mBEEF gives Na2HfI6 [R-3] (remark: doubtful: it includes the strain energy of another functional's geometry) a formation energy of -1.30 eV per atom.
r²SCAN gives Ti₂ScYO₇ [C2, monoclinic] a formation energy of -3.63 eV per atom.
GGA-PBEsol predicts that stannite CdCu₂GeS₄ has a formation energy of -0.45 eV per atom.
r²SCAN gives Ba2Au3 [Cmcm] a formation energy of -0.81 eV per atom.
WC predicts that InGaAl2B2P6 [P1] (remark: doubtful: it includes the strain energy of another functional's geometry) has a formation energy of -0.28 eV per atom.
HSE predicts that Ca₄Sr₈Ba [I4/m, tetragonal] (remark: doubtful: it includes the strain energy of another functional's geometry) has a formation energy of 0.02 eV per atom.
PET-OMat-S (machine-learned potential) gives Co₄TaNbTi₂Si₄ [Pmm2, orthorhombic] a formation energy of -0.43 eV per atom.
r²SCAN gives ZnAu₂Pt [P4mm, tetragonal] a formation energy of -0.24 eV per atom.
HSE gives ZnIr₂Sc₃ [P4/mmm, tetragonal] (remark: doubtful: it includes the strain energy of another functional's geometry) a formation energy of -0.97 eV per atom.
SevenNet-l3i5 (machine-learned potential) gives CsHO [Pnma, orthorhombic] a formation energy of -1.28 eV per atom. As measured, CsHO (Cmcm) has a formation enthalpy of -406.7 kJ/mol (298 K).
vdW-DF-cx predicts that TaCsSBr₄ [C2, monoclinic] (remark: doubtful: it includes the strain energy of another functional's geometry) has a formation energy of -1.53 eV per atom.
GGA-PBEsol gives BeTlBr3 [C2/m] a formation energy of -1.07 eV per atom.
rev-vdW-DF2 gives a 2D sheet of PdNbTe₂ [P2₁/c, monoclinic] (1 layer thick) (remark: doubtful: it includes the strain energy of another functional's geometry) a formation energy of -0.26 eV per atom.
r²SCAN predicts that La₂MgP₂ [P4/mbm, tetragonal] has a formation energy of -1.34 eV per atom.
GGA-PBEsol predicts that Ni₄Co₃ [I4/mmm, tetragonal] has a formation energy of -0.01 eV per atom.
rVV10 gives a 2D sheet of SnZrS₄ [Pmc2₁, orthorhombic] (1 layer thick) a formation energy of -0.95 eV per atom.
SG4 predicts that KCsC₂ [Pnma, orthorhombic] (remark: doubtful: it includes the strain energy of another functional's geometry) has a formation energy of 0.38 eV per atom.
AM05 predicts that VCs₂OF₅ [I4mm, tetragonal] has a formation energy of -2.96 eV per atom.
DFT-LDA gives Zn₂NI [Pnma, orthorhombic] (remark: doubtful: it includes the strain energy of another functional's geometry) a formation energy of -0.49 eV per atom.
GGA-PBEsol predicts that LaYZn2In2 [P-3m1] has a formation energy of -0.49 eV per atom.
HSE gives Mo4Cr3 [I4/mmm] (remark: doubtful: it includes the strain energy of another functional's geometry) a formation energy of 0.54 eV per atom.
r²SCAN+rVV10 predicts that a 2D sheet of Re₂NiO₈ [P3̄m1, trigonal] (1 layer thick) has a formation energy of -1.59 eV per atom.
MACE-MPA-0+D3(BJ) (machine-learned potential) gives a sheet of Cu2ZrS3 [P21/m] (1 layer) a formation energy of -0.73 eV per atom.
r²SCAN predicts that PdRuGeSi [Pmn2₁, orthorhombic] has a formation energy of -0.49 eV per atom.